{"formula": "surface-bound CH2CCHC on PtSi (011) in the b < a < c axis setting, Si-terminated", "xc": "optB88-vdW//rev-vdW-DF2", "remark": "the same calculation in rev-vdW-DF2 missed its lab check", "formation energy (against CH4(g) and H2(g)) [eV]": 5.59}
{"formula": "oxygen vacancy near the a-Al2O3/a-In3GaZn2O8 interface", "case": "z = 2.0 Å into a-Al2O3 (z = 0 at interface 1), bonding neighbors: 2 Al, 1 In, EF = 0 at the a-In3GaZn2O8 VBM, O2 molecules as chemical potential reference", "xc": "DFT-HSE06", "remark": "one site in one model; includes a wider rearrangement of the stack; not converged with the cell's size; not checked against measurements", "formation energy (charge +1) [eV]": 2.29, "formation energy (charge 0) [eV]": 4.49}
{"formula": "RuF adsorbed on Ru(0001) precovered with 3.9 O per nm²", "case": "1.02 nm² cell", "xc": "RPBE//rev-vdW-DF2", "remark": "the same calculation in rev-vdW-DF2 missed its lab check on clean surfaces", "formation energy (against Ru(s), HF(g) and H2(g)) [eV]": 0.96, "change in adsorption energy from the clean surface (positive if weaker) [eV]": 0.69}
{"formula": "CH3NH adsorbed on the N-terminated (10-11) surface of ε-TaN", "xc": "RPBE//rev-vdW-DF2", "remark": "the same calculation in rev-vdW-DF2 missed its lab check", "formation energy (against CH4(g), NH3(g) and H2(g)) [eV]": -0.21}
{"formula": "ScCl adsorbed on the (010) surface of ScSi with mixed Sc/Si termination (lattice parameters c < a < b)", "xc": "optB88-vdW//rev-vdW-DF2", "remark": "the same calculation in rev-vdW-DF2 missed its lab check; the program warned about an electronic state", "formation energy (against Sc(s), HCl(g) and H2(g)) [eV]": -1.89}
{"formula": "cyclo[CH2CHCHCHCH2CHCHCH]* on Rh(111)", "xc": "r2SCAN+rVV10//rev-vdW-DF2", "remark": "the same calculation in rev-vdW-DF2 missed its lab check; the slab's lower magnetic state isn't used", "formation energy (against CH4(g) and H2(g)) [eV]": 6.71}
{"formula": "interstitial O2 molecule in a-GaZnO with Ga:Zn = 1:5", "case": "for EF at the CB minimum and a reservoir of O2 gas, at the edge of a void where it settles at charge 0 as triplet O2, one O having zero metal coordination and its partner attached to Zn at 2.47 Å", "xc": "DFT-r2SCAN", "remark": "a learned potential made the glass; not checked against measurements, and a related check on crystals missed; without dispersion; one site in one model; includes a lasting rearrangement of the glass", "formation energy (charge -2) [eV]": -0.76}
{"formula": "CH3N(C)CH2CH2N(C)CH2 on Al/Co-terminated CoAl(110)", "xc": "optB88-vdW//rev-vdW-DF2", "remark": "the same calculation in rev-vdW-DF2 missed its lab check", "formation energy (against CH4(g), NH3(g) and H2(g)) [eV]": 6.21}
{"formula": "nitrogen substituting for oxygen in amorphous indium gallium zinc oxide (In:Ga:Zn = 1:1:2)", "case": "O site, pre-defect bonds 1.84/1.88 Å to Ga and 1.97 Å to Zn, EF = EC, vs. ½N2 and ½O2", "xc": "DFT-HSE06", "remark": "a learned potential made the glass; not checked against measurements, and a related check on crystals missed; one site in one model", "formation energy (charge -1) [eV]": 3.75}
{"formula": "substitutional nitrogen impurity (N_O) in an amorphous oxide of In and Zn in the atomic ratio 1:5", "case": "O site originally coordinated by two Zn (1.98, 2.01 Å) and two In (2.16, 2.23 Å), Fermi level at the CBM, relative to ½N2 and ½O2", "xc": "DD-PBE0", "remark": "a learned potential made the glass; not checked against measurements, and a related check on crystals missed; one site in one model", "formation energy (charge +1) [eV]": 5.75, "formation energy (charge -1) [eV]": 3.69}
{"formula": "one added water molecule (whole or as two hydroxyls) in amorphous In-Zn oxide (In:Zn = 1:2)", "case": "at a site beside a void where it rests at charge 0 as two hydroxyls, with O bonded to Zn at 2.02 Å, In at 2.15 Å, In at 2.26 Å, and O bonded to Zn at 2.01 Å, Zn at 2.04 Å, In at 2.16 Å, Fermi level at the conduction band minimum, against water vapour", "xc": "HISS", "remark": "a learned potential made the glass; not checked against measurements, and a related check on crystals missed; without dispersion; one site in one model", "formation energy (charge 0) [eV]": -1.06}
{"formula": "CH3CH(CH3)NCHCNC(CH3)CH3 adsorbed on the Si-terminated NiSi2(111) surface", "xc": "optB88-vdW//rev-vdW-DF2", "remark": "the same calculation in rev-vdW-DF2 missed its lab check", "formation energy (against CH4(g), NH3(g) and H2(g)) [eV]": 6.82}
{"formula": "substitutional chlorine impurity (Cl_O) in an amorphous oxide of In and Zn in the atomic ratio 2:1", "case": "EF = EC, relative to ½Cl2 and ½O2, O site bonded in the pristine host to In at 2.11, 2.14 and 2.16 Å and Zn at 2.39 Å", "xc": "DD-PBE0", "remark": "a learned potential made the glass; not checked against measurements; one site in one model", "formation energy (charge +1) [eV]": 1.45}
{"formula": "Cl occupying the oxygen site in a-InGaZnO4 cooled from the melt at 3 K/ps", "case": "O site, original bond lengths 1.98 Å (Zn) and 2.15, 2.17, 2.19 Å (In), Fermi energy at the CBM, relative to ½Cl2 and ½O2", "xc": "DFT-r2SCAN", "remark": "a learned potential made the glass; not checked against measurements; one site in one model; in a larger cell the conduction band may take its electrons; includes a lasting rearrangement of the glass", "formation energy (charge -1) [eV]": 4.03}
{"formula": "Ni(iPr-amd) adsorbed on Ni/Si-terminated NiSi(111)", "case": "iPr-amd: N,N'-diisopropylacetamidinate", "xc": "r2SCAN+rVV10//rev-vdW-DF2", "remark": "the same calculation in rev-vdW-DF2 missed its lab check", "formation energy (against Ni(s), CH4(g), NH3(g) and H2(g)) [eV]": 4.86}
{"formula": "CCHC(C)O adsorbed on Mo(321)", "xc": "r2SCAN+rVV10//rev-vdW-DF2", "remark": "the same calculation in rev-vdW-DF2 missed its lab check", "formation energy (against CH4(g), H2O(g) and H2(g)) [eV]": 3.29}
{"formula": "substitutional chlorine impurity (Cl_O) in an amorphous oxide of In and Ga in the atomic ratio 1:1", "case": "n-type limit (EF at the CBM), chemical potentials set by ½Cl2 and ½O2, original first shell of the O site: Ga at 1.83 Å, In at 2.09 and 2.10 Å", "xc": "DD-PBE0", "remark": "a learned potential made the glass; not checked against measurements; one site in one model", "formation energy (charge +1) [eV]": 2.57}
{"formula": "CH3N(C)CH2CNCH2 adsorbate on Ni(111)", "xc": "RPBE//rev-vdW-DF2", "remark": "the same calculation in rev-vdW-DF2 missed its lab check", "formation energy (against CH4(g), NH3(g) and H2(g)) [eV]": 8.62}
{"formula": "O_i in a-In-Ga-Zn-O (In:Ga:Zn = 4:1:1)", "case": "at a site where it rests at charge 0 as a peroxide ion, with O bonded to In at 2.15 Å, In at 2.37 Å, and O bonded to In at 2.15 Å, In at 2.28 Å, In at 2.38 Å, Fermi level at the conduction band minimum, against ½O2", "xc": "DFT-HSE06", "remark": "a learned potential made the glass; not checked against measurements, and a related check on crystals missed; a single hole may be bound too weakly; one site in one model", "formation energy (charge -1) [eV]": 0.90}
{"formula": "hydrogen interstitial close to the amorphous Al2O3/amorphous InGaZn4O7 interface", "case": "1.5 Å from interface 2 in a-Al2O3, bonded to 1 O for q = +1 and to 2 Al for q = -1, EF at the VBM of a-InGaZn4O7, relative to H2 molecules", "xc": "DFT-HSE06", "remark": "one site in one model; not checked against measurements", "formation energy (charge 0) [eV]": 2.33, "formation energy (charge -1) [eV]": 3.84}
{"formula": "substitutional nitrogen impurity (N_O) in an amorphous oxide of In and Zn in the atomic ratio 5:1", "case": "O site, original bond lengths 2.07 Å (Zn) and 2.16, 2.19, 2.33 Å (In), Fermi energy at the CBM, relative to ½N2 and ½O2", "xc": "HISS", "remark": "a learned potential made the glass; not checked against measurements, and a related check on crystals missed; one site in one model", "formation energy (charge -1) [eV]": 3.95}
{"formula": "interstitial O in amorphous Ga-Zn oxide (Ga:Zn = 1:2)", "case": "at a site where it rests at charge 0 as a peroxide ion, with O bonded to Zn at 1.92 Å, Zn at 2.08 Å, and O bonded to Ga at 1.88 Å, Zn at 2.03 Å, Fermi level at the conduction band minimum, against ½O2", "xc": "HSE06 (relaxed in HSE06)", "remark": "a learned potential made the glass; not checked against measurements, and a related check on crystals missed; one site in one model", "formation energy (charge 0) [eV]": 0.93, "formation energy (charge -1) [eV]": -0.28}
{"formula": "SiH2OC(CF3)(CHC(CF3)(O)) on Ir(111)", "xc": "RPBE//rev-vdW-DF2", "remark": "the same calculation in rev-vdW-DF2 missed its lab check; a pose with a barely broken bond is lower; some starts fell apart, so it may be short-lived", "formation energy (against H2O(g), CH4(g), SiH4(g), HF(g) and H2(g)) [eV]": 10.76}
{"formula": "Co(CO) adsorbed on Co(0001)", "xc": "RPBE//rev-vdW-DF2", "remark": "the same calculation in rev-vdW-DF2 missed its lab check", "formation energy (against Co(s), CH4(g), H2O(g) and H2(g)) [eV]": 2.61}